DFT results

| Crystal | Space group | Theory | Volume per atom [Å³ per atom] |
|---|---|---|---|
| Au₂GaSe₃ | Cc, monoclinic | N12 | 24.7 |